Formula; Space group; System; Functional; Remark; Result
ordered Sc₀.₅Ga₀.₁₂₅Al₀.₃₇₅N; No. 6; -1% uniaxial strain along [100]; PET-OMAD-S (machine-learned potential); -; "energy relative to the unstrained cell 1.307 meV/atom; uniaxial stress, positive in tension -4.182 GPa"
ordered In₀.₇₅Ga₀.₂₅Te₀.₈₇₅S₀.₁₂₅; No. 38; +1% uniaxial strain along [100]; PET-OMat-S (machine-learned potential); -; "energy relative to the unstrained cell 0.445 meV/atom; uniaxial stress, positive in tension 0.449 GPa"
ordered W₀.₅Mo₀.₅SSe; No. 187; +1% biaxial strain in the (0001) plane; PET-OMAD-S+D3(BJ) (machine-learned potential); -; "energy relative to the unstrained cell 2.937 meV/atom; mean in-plane stress, positive in tension 2.647 GPa"
KLaTi₂O₆; No. 123; +3% uniaxial strain along [100]; PET-OMat-S (machine-learned potential); -; "energy relative to the unstrained cell 7.469 meV/atom; uniaxial stress, positive in tension 6.313 GPa"
SiO₂ (silicon(IV) oxide); No. 182; +1.5% biaxial strain in the (11-20) plane, other dimensions held; non-SCC DFTB (tight binding); -; "energy relative to the unstrained cell 3.932 meV/atom; mean in-plane stress, positive in tension 2.816 GPa"
CsCl (caesium chloride); No. 221; -3% biaxial strain in the (110) plane; DFT (LDA); -; "energy relative to the unstrained cell 10.42 meV/atom; mean in-plane stress, positive in tension -1.849 GPa"
NiO₂ (nickel(IV) oxide); -; freestanding sheet, +3% biaxial strain in its plane; PET-MAD-S 1.6 (machine-learned potential); -; "energy relative to the unstrained cell 23.45 meV/atom; mean in-plane stress, positive in tension 5.300 N/m"
ordered Cd₀.₂₅Zn₀.₇₅S; No. 156; +1% biaxial strain in the (0001) plane; PET-OMAD-S (machine-learned potential); -; "energy relative to the unstrained cell 1.641 meV/atom; mean in-plane stress, positive in tension 1.284 GPa"
GeSiO4; Cmmm; +2% biaxial strain in the (100) plane; RPBE; -; "energy relative to the unstrained cell 13.06 meV/atom; mean in-plane stress, positive in tension 11.06 GPa"
LaCuOSe (lanthanum copper oxyselenide); No. 129; +2% biaxial strain in the (001) plane; PET-OMAD-S (machine-learned potential); -; "energy relative to the unstrained cell 6.355 meV/atom; mean in-plane stress, positive in tension 2.918 GPa"
BiCoS₃; No. 99; +2% uniaxial strain along [001], other dimensions held; PET-OMat-S (machine-learned potential); doubtful: it relaxed to a cell whose proportions differ from the given one's by over 8%; "energy relative to the unstrained cell 1.417 meV/atom; uniaxial stress, positive in tension 1.122 GPa"
CuAu-type In₀.₅Ga₀.₅As; -; +1.5% biaxial strain in the (001) plane; revPBE; -; "energy relative to the unstrained cell 2.828 meV/atom; mean in-plane stress, positive in tension 1.146 GPa"
Ti2PdNiSi4; Pm; +6.75% shear strain between [010] and [001]; PET-OMat-S (machine-learned potential); -; "energy relative to the unstrained cell 22.17 meV/atom; shear stress 6.955 GPa"
wurtzite-derived zinc silicon nitride; -; +4.5% shear strain between [010] and [001]; SevenNet-0 (machine-learned potential); -; "energy relative to the unstrained cell 6.810 meV/atom; shear stress 4.572 GPa"
ordered Ba₀.₅Sr₀.₅HfO₃; No. 123; -1% biaxial strain in the (100) plane; PET-OMat-S (machine-learned potential); -; "energy relative to the unstrained cell 3.343 meV/atom; mean in-plane stress, positive in tension -3.789 GPa"
NaH₂As₃O₉; No. 2; -0.5% biaxial strain in the (001) plane; DFT-PBEsol; -; "energy relative to the unstrained cell 0.296 meV/atom; mean in-plane stress, positive in tension -0.518 GPa"
ordered Sn₀.₅Ge₀.₅O₂; No. 65; +3% uniaxial strain along [001], other dimensions held; rigid-ion Morse (force field); -; "energy relative to the unstrained cell 13.13 meV/atom; uniaxial stress, positive in tension 12.74 GPa"
hcp metallic silver; -; +1.5% biaxial strain in the (0001) plane; DFT-PBEsol; doubtful; energy relative to the unstrained cell 4.173 meV/atom
ordered Hf₀.₅Ti₀.₅O₂; No. 119; -2.4% biaxial strain in the (001) plane; PET-MAD-S 1.6 (machine-learned potential); -; "energy relative to the unstrained cell 12.66 meV/atom; mean in-plane stress, positive in tension -6.559 GPa"
FeCoO₂; No. 156; +1.5% uniaxial strain along [0001], other dimensions held; MACE-MPA-0 (machine-learned potential); -; "energy relative to the unstrained cell 2.237 meV/atom; uniaxial stress, positive in tension 4.488 GPa"
Sb₂MnFeO₆; No. 146; +3% uniaxial strain along [0001]; SevenNet-l3i5 (machine-learned potential); -; "energy relative to the unstrained cell 2.748 meV/atom; uniaxial stress, positive in tension 2.191 GPa"
Mn3Ga; P21/m; +1% biaxial strain in the (010) plane; DFT-PBE; -; "energy relative to the unstrained cell 2.233 meV/atom; mean in-plane stress, positive in tension 3.071 GPa"
RbLuSe₂; No. 166; +6.75% shear strain between [11-20] and [1-100]; revPBE+D3; -; "energy relative to the unstrained cell 12.22 meV/atom; shear stress 1.923 GPa"
Ba₂RuTaO₆; No. 123; +3% biaxial strain in the (001) plane; PET-OMat-S (machine-learned potential); -; "energy relative to the unstrained cell 25.41 meV/atom; mean in-plane stress, positive in tension 9.307 GPa"